Simulation summary

Ca3Rh2(SeO3)6 (space group R-3c); r2SCAN meta-GGA; mean atomic volume: 14.1 Å^3/atom